At the HSE06+D3 level, monoclinic AgGaP2Se6 in No. 5 shows a calculated band gap of 1.5 eV. In the lab, AgGaP2Se6 (β, trigonal) shows a band gap of 1.91 eV.

At the DFT (PBEsol) level, a neutral Rh monovacancy (VRh) in tetragonal La4Rh in No. 141 (30-atom cell, Rh-rich) shows a formation energy of 2.1 eV.